First-principles data

hexagonal ordered WSe0.5S1.5 in P-6m2, No. 187, temperature: 300 by Boltzmann equation in r²SCAN+D4 → isotropic average of the lattice thermal conductivity tensor at 300 K (Boltzmann transport, r2SCAN meta-GGA) 98.56 W m-1 K-1, lattice thermal conductivity along the least conductive direction at 300 K (BTE, r2SCAN) 0.99 W m-1 K-1, lattice thermal conductivity anisotropy κ_max/κ_min at 300 K (dispersion-corrected r2SCAN) 148.4, mean relative phonon linewidth at 300 K (dispersion-corrected r2SCAN) 0.2 %, proportion of κL due to wave-like phonon tunnelling at 300 K (Boltzmann equation, r2SCAN) 0.00 %
Ca4Mn4Sn3Sb in P4mm, double counting: fixed, bands: r2scan, kelvin: 600 by r²SCAN+DMFT at 600 K with a fixed double counting → relative change in ρ at one-tenth of the assumed scattering rate 5 %, thermoelectric power factor S²σ of the paramagnetic phase at 600 K from DMFT 2.9 μW/(cm K²), paramagnetic DMFT electronic thermal conductivity at 600 K 1.6 W m-1 K-1
trigonal Tb8P2Se7 in P-31m, No. 162 by r²SCAN → ΔR between polarizations at 555 nm 1 points
Ti2Nb2W2Zn in I4/mmm by r²SCAN → cell volume per atom 16.4 Å³/atom
orthorhombic CsCdAlAs2 in Pnma, No. 62 by HSE06+D3 → cell volume per atom 25.5 Å³/atom
orthorhombic LiSrSb in Pnma, No. 62 by r²SCAN+rVV10 → shear modulus 29 GPa, Young's modulus 70 GPa
YMg3Pd4GeSb3 in P-43m by r²SCAN+rVV10, from the optical spectrum → ωp,intra 4.16 eV
tetragonal LiCa7Y2BiS4F16 in I4mm, No. 107 by HSE → calculated VBM–CBM gap 0.91 eV